Computed values

According to LAK on r2SCAN geometries, an In atom (bonded to 4 O; 3.42 Å from the defect) at an O vacancy holding one H (charge +1; as H on metal; the missing O was bonded to 4 In; nearest metals In at 2.1 Å, In at 2.1 Å, In at 2.4 Å, In at 2.5 Å and Ga at 3.4 Å) in a-In-Ga-O (cation ratio In:Ga = 2:1) (remark: such values missed their lab check, which had only other elements; a learned potential made the glass) has a ¹¹⁵In nuclear quadrupole coupling constant (C_Q) of -152 MHz.

According to r2SCAN+rVV10, a short-circuited RuO₂(100)/ZrO₂(001)/RuO₂(100) capacitor with O-terminated electrodes and monoclinic P21/c ZrO₂ (8 cation planes thick, clamped to the polar phase's lattice, twofold axis a along the polar phase's long axis, rutile RuO2 strained to fit the film, abrupt single-domain model, planes counted from an interface, mean of both sides) (remark: not checked against measurements; an electrode reconstructed) has a DOS(E_F) of cation plane 1 of 0.030 per eV per cation, a DOS(E_F) of cation plane 2 of 0.0014 per eV per cation, a DOS(E_F) of cation plane 3 of 0.00013 per eV per cation and a DOS(E_F) of cation plane 4 of 9.2e-06 per eV per cation.

At the PBEsol ΔSCF on r2SCAN geometries level, the complex formed by silicon replacing lanthanum and hafnium replacing lanthanum (Si_La–Hf_La) in hexagonal lanthanum oxide (space group P-3m1) (charge +2, atom: Si with 4 O at 1.63 to 1.68 Å, part of the defect) (remark: such values missed their lab check; the frozen core may make Si's shifts 10 to 20% too large) shows a Si 2p core-level shift with respect to Si_La in the +1 charge state of 0.04 eV.

According to LDA on PBEsol geometries, randomly placed Br atoms on Mo sites in Mo (space group Im-3m) (6.0 per 100 lattice sites) has a N(E_F) of 0.64 states/(eV atom).

According to RPBE//r2SCAN+rVV10, the reaction O-H* + SnCl4 → O-SnCl3* + HCl (first ligand exchange) on hydroxylated w-ZnO(0001) with 5.6 bridging OH nm⁻² (computational cell spanning 1.08 nm^2) (remark: r2SCAN+rVV10 missed its lab check on barriers; other bonds change too; the polar slab has an unscreened field) has an activation energy (from an intermediate) of 1.38 eV, a transition-state energy relative to the separated reactants of -0.24 eV, a ΔE‡_rev (from an intermediate) of 0.91 eV and an overall ΔE‡ including the desorption step (greatest rise from any state to any that follows it) of 1.43 eV.

According to HSE06 hybrid DFT, a near-interface Si vacancy in Si₃N₄/Si(111) (0.7 Å into the Si from interface 1, at a site bonded to 1 N + 3 Si, Fermi level at the VBM of Si, against Si) (remark: one site in one model; a nearby site is lower; a lower state of another sort isn't counted; not checked against measurements) has an E_f (q = 0) of 3.94 eV and an E_f (q = -1) of 4.73 eV.

At the PBE0-D3(BJ)//ωB97X-D3(BJ) level, the gas-phase ion-pair formation e⁻ + TeH(NHtBu) → TeH⁻ + NHtBu⁺ (rearranged) + e⁻ (remark: not checked against measurements) shows a thermochemical reaction threshold ΔE(0 K) of 4.86 eV.

At the rev-vdW-DF2 level, ScCp2Cl adsorbed on Al/Sc-terminated Al3Sc(111) precovered with 10.3 Sc per nm² (periodic surface cell of 2.03 square nanometres) (remark: the program warned about an electronic state; an adsorbed state may be short-lived; it may split as it lands) shows a Bader net charge Q_ads of -2.43 e, a ΔΦ (after minus before adsorption) of -0.30 eV and a highest harmonic vibrational frequency of the adsorbate of 3141 cm-1.

According to ωB97X-D3(BJ), the reactant complex of the gas-phase reaction MoO2(acac)2 + cyclo[NHSiH2NHSiH2] → MoO(cyclo[NSiH2NHSiH2])(acac)2(OH) (singlet; second reactant: a molecular model of a silazane ring of two Si; surface modeled: silicon nitride; acac: acetylacetonate) has a hydrogen–nitrogen distance for the bond that the reaction cleaves of 1.01 Å, a hydrogen-nitrogen bond order from Mayer analysis for the bond that the reaction breaks of 0.93, a Mo–N separation for the bond created by the reaction of 3.92 Å, a bond order (Mayer) of the Mo–N bond formed on going from reactants to products of 0.00, a H–O separation for the bond created by the reaction of 2.14 Å and a bond order (Mayer) of the H–O bond formed on going from reactants to products of 0.03.

According to DD-PBE0, O interstitial in an amorphous In-Zn mixed oxide (In:Zn = 1:5 by moles of metal) (site stable as a peroxide at charge 0, O coordinated by In (2.16 Å) and In (2.21 Å), its partner O by Zn (1.97 Å) and Zn (2.00 Å), with E_F at the CBM and the chemical potential taken from ½O₂) (remark: a learned potential made the glass; not checked against measurements, and a related check on crystals missed; a single hole may be bound too weakly; one site in one model; includes a lasting rearrangement of the glass; a lower form of another sort isn't counted) has an E_f (q = -1) of -0.27 eV.

According to RPBE, F trapped at a vacancy in Co (space group P63/mmc) (ferromagnetic, vacancies in equilibrium, under 1 bar each of HF and H2, if no compound forms) (remark: not checked against measurements) has a base-10 logarithm of the solid solubility of fluorine at 100 °C in atoms per matrix atom of -49.1, a base-10 logarithm of the solid solubility of fluorine at 400 °C in atoms per matrix atom of -28.8 and a base-10 logarithm of the solid solubility of fluorine at 800 °C in atoms per matrix atom of -19.2.

According to DFT (PBEsol), the band of the O-H stretch of OH bonded to Mg and Si (one mode per cell) at the reacting site after the step Mg-O-H* + HfCl4 → Mg-O-HfCl3* + HCl (earlier: MgCp2 binds at O-H and loses Cp as CpH, then H2O replaces the grafted group's Cp with OH, releasing CpH) on α-cristobalite SiO₂(101) surface with 4.9 single silanol groups per nm² (slab model with a cell area of 1.6 nm²) (remark: not checked against measurements; the product may have lower forms; rough, from few k-points) has an in-plane IR intensity per cell (x + y) of 460 km/mol.